{"formula": "SrCu3", "sg": "R-3m", "xc": "PET-OMat-S (machine-learned potential)", "bulk modulus K [GPa]": 53}
{"formula": "Y6As2P3Te", "sg": "C2/m", "xc": "DFT (r2SCAN)", "bulk modulus K [GPa]": 84}
{"formula": "CuNi₂AuIn₂", "sg": "Cmmm", "xc": "PET-OMat-S (machine-learned potential)", "bulk modulus K [GPa]": 95}
{"formula": "Nb3TiSi2Sn2", "sg": "P-6m2", "xc": "DFT-PBEsol", "bulk modulus K [GPa]": 132}
{"formula": "MgZrS₂", "sg": "P6₃/mmc", "case": "at the lattice parameters of MgZrSe₂", "xc": "MACE-MPA-0+D3(BJ) (machine-learned potential)", "bulk modulus K [GPa]": 47}
{"formula": "Au5PbGe", "sg": "P4/mmm", "xc": "HSEsol", "bulk modulus K [GPa]": 112}
{"formula": "In₄GaP₄Bi", "sg": "R3m", "xc": "PET-MAD-S 1.6 (machine-learned potential)", "bulk modulus K [GPa]": 59}
{"formula": "Ta₃MoC₄", "sg": "I4/mmm", "xc": "PET-MAD-S 1.6 (machine-learned potential)", "bulk modulus K [GPa]": 278}
{"formula": "BaRu₂SbP", "sg": "I4mm", "xc": "DFT-PBEsol", "bulk modulus K [GPa]": 79}
{"formula": "ordered CdSe₀.₂Te₀.₈", "sg": "I4̄", "xc": "MACE-MPA-0 (machine-learned potential)", "bulk modulus K [GPa]": 34}
{"formula": "Ag₂CdCl₄", "sg": "C2/m", "xc": "DFT-PBEsol", "bulk modulus K [GPa]": 27}
{"formula": "Mg₂Hg₃SSe₄", "sg": "R3m", "xc": "MACE-MPA-0 (machine-learned potential)", "bulk modulus K [GPa]": 42}
{"formula": "RuNi₃Al₄", "sg": "P4/mmm", "xc": "MACE-MPA-0 (machine-learned potential)", "bulk modulus K [GPa]": 178}
{"formula": "WZr₂Se₃Te₃", "sg": "Cm", "case": "at 4 GPa", "xc": "r²SCAN+rVV10", "bulk modulus K [GPa]": 60}
{"formula": "MoCr₇", "sg": "I4/mmm", "case": "at 6 GPa", "xc": "DFT-PBEsol", "bulk modulus K [GPa]": 303}
{"formula": "AgLiIn₂Te₄", "sg": "Aem2", "xc": "PET-OMat-S+D3(BJ) (machine-learned potential)", "bulk modulus K [GPa]": 32}
{"formula": "ScTiNi", "sg": "Pnma", "xc": "DFT (r2SCAN)", "bulk modulus K [GPa]": 113}
{"formula": "Zr4RhMn", "sg": "I422", "xc": "PET-OMat-S (machine-learned potential)", "bulk modulus K [GPa]": 113}
{"formula": "CdSiH₆", "sg": "R3̄", "xc": "PET-MAD-S 1.6 (machine-learned potential)", "bulk modulus K [GPa]": 21}
{"formula": "Sn₃Ge₅Si₆", "sg": "Cm", "xc": "PET-MAD-S 1.6 (machine-learned potential)", "bulk modulus K [GPa]": 66}
{"formula": "MnFe₃PtNi", "sg": "Pmm2", "xc": "DFT-PBEsol", "remark": "doubtful", "bulk modulus K [GPa]": 201}
{"formula": "Ca₄HgPb₂", "sg": "R3̄m", "xc": "DFT (r2SCAN)", "bulk modulus K [GPa]": 35}
{"formula": "SrZnBiH", "sg": "P3m1", "xc": "DFT-PBEsol", "bulk modulus K [GPa]": 43}
{"formula": "YAgAl", "sg": "P6̄m2", "xc": "PET-OMat-S (machine-learned potential)", "bulk modulus K [GPa]": 70}